DFT results

crystal	space group	theory	remark	result
Ba2ScPt7As3	No. 119	DFT (r2SCAN)	-	Sc NQCC (absolute value) 0.360 MHz; highest Sc NQR frequency 0.077 MHz
Ca6Sn2ON	No. 225	DFT (r2SCAN)	-	elastic stiffness constant C11 91.8 GPa; elastic stiffness constant C12 43.0 GPa; elastic stiffness constant C44 52.2 GPa
Na2RhO3	No. 12	DFT (r2SCAN)	-	spin polarisation of the current -100 %
Li3BS3	No. 62	DFT (r2SCAN)	-	density-of-states mass of conduction electrons 2.8 m_e; conduction-band effective DOS at room temperature 1.1e+20 cm^-3; spacing of the two lowest CBs 0.00 eV; effective mass of a hole (m*h) 1.8 m_e; m*_DOS,h 3.4 m_e; NV (300 K) 1.5e+20 cm^-3
Nb12Ge3As	Pmmm	DFT (r2SCAN)	-	mean Nb Bader volume 16.2 Å3; mean Ge Bader volume 19.1 Å3; mean As Bader volume 19.8 Å3
YInTe3	Ama2	r2SCAN+rVV10	-	m*_DOS,h 0.55 m_e; NV (300 K) 1e+19 cm^-3; splitting of the top two valence bands 0.10 eV
Cu2ScSb2O4Se2	No. 139	r2SCAN+rVV10	-	shear modulus 50.4 GPa; Young's modulus E 125 GPa; Poisson's ratio σ 0.25; D_calc 6.42 g/cc; bulk modulus −V(∂P/∂V) 76.1 GPa; universal anisotropy index A^U 0.98
PdPt2B2	No. 9	DFT (r2SCAN)	metallic, and in good metals electrons carry most of the heat	Pugh's ratio B/G 3.11; longitudinal wave velocity 4.84 km/s; shear-wave speed cs 2.30 km/s; average sound velocity 2.58 km/s; θ_Debye 334 K; minimum lattice thermal conductivity 0.99 W/m-K
ScPtSi	No. 62	DFT (r2SCAN)	-	average Bader charge of Sc 1.66 e; average Bader charge of Pt -2.01 e; average Bader charge of Si 0.35 e
ordered TiSb0.25As0.5P0.25	No. 164	DFT (r2SCAN)	-	Ti 3d partial density of states at the Fermi level per eV per Ti atom 1.07; Sb 5s partial density of states at the Fermi level per eV per Sb atom 0.004; Sb 5p partial density of states at the Fermi level per eV per Sb atom 0.11; As 4s partial density of states at the Fermi level per eV per As atom 0.006; As 4p partial density of states at the Fermi level per eV per As atom 0.062; P 3p partial density of states at the Fermi level per eV per P atom 0.043
Bi2ScIrO8	No. 65	DFT (r2SCAN)	-	average Bader charge of Bi 2.31 e; average Bader charge of Sc 2.15 e; average Bader charge of Ir 2.03 e; average Bader charge of O -1.10 e
Sc4HfSb5	Immm	r2SCAN+rVV10	-	L* value 72; CIELAB a* (+ red, − green) 0.00; b* coordinate in CIELAB colour space 0.00; C* 0.00
La3Ag2	No. 123	DFT (r2SCAN)	-	La 5d electron count per atom (filled states) 2.3; La 5d-band center vs. EF (occupied states) -1.32 eV; La 4f electron count per atom (filled states) 0.1; La 4f-band center vs. EF (occupied states) -1.14 eV; Ag 4d electron count per atom (filled states) 9.7; Ag 4d-band center vs. EF (occupied states) -5.04 eV
ScPtGa	No. 189	DFT (r2SCAN)	-	Pt–Ga nearest-neighbor distance 2.60 Å; Sc–Pt nearest-neighbor distance 2.80 Å
Zr3Rh4Sn	No. 6	DFT (r2SCAN)	-	mean Zr Bader volume 13.7 Å3; mean Rh Bader volume 20.7 Å3; mean Sn Bader volume 18.9 Å3
YPt5Si	P4/mmm	DFT (r2SCAN)	metallic, and in good metals electrons carry most of the heat	Pugh's ratio B/G 2.65; longitudinal wave velocity 4.40 km/s; shear-wave speed cs 2.20 km/s; average sound velocity 2.47 km/s; θ_Debye 289 K; minimum lattice thermal conductivity 0.76 W/m-K
SrCuVTe3	No. 11	r2SCAN+rVV10	-	calculated electronic band gap 0.0 eV
LaAgAuIn	No. 216	DFT (r2SCAN)	-	La 5d electron count per atom (filled states) 2.4; La 5d-band center vs. EF (occupied states) -2.47 eV; La 4f electron count per atom (filled states) 0.2; La 4f-band center vs. EF (occupied states) -2.48 eV; Ag 4d electron count per atom (filled states) 9.7; Ag 4d-band center vs. EF (occupied states) -4.97 eV
CsK3Zn2Sn2	Pm	DFT (r2SCAN)	-	average Bader charge of Cs 0.64 e; average Bader charge of K 0.74 e; average Bader charge of Zn -0.26 e; average Bader charge of Sn -1.17 e
RbNa2InF6	R3	r2SCAN shifted to the HSE06 gap	-	refractive index at 589 nm (E ⊥ c) 1.41; refractive index nc at 589 nm 1.40
HfRhPdZn	No. 216	DFT (r2SCAN)	-	imaginary dielectric function ε2 (interband only) at 0.5 eV 73; imaginary dielectric function ε2 (interband only) at 0.75 eV 19; imaginary dielectric function ε2 (interband only) at 1 eV 27; imaginary dielectric function ε2 (interband only) at 1.25 eV 18; imaginary dielectric function ε2 (interband only) at 1.5 eV 15; imaginary dielectric function ε2 (interband only) at 2 eV 9.0
CaLaZn4	Imm2	DFT (r2SCAN)	-	imaginary dielectric function ε2 (interband only) at 3 eV 7.2; imaginary dielectric function ε2 (interband only) at 5 eV 6.3
ScPd5Cu2	Pbam	DFT (r2SCAN)	-	E_f -0.4 eV atom⁻¹
VIrPd2	No. 38	DFT (r2SCAN)	-	net spin moment 0.0 μB/atom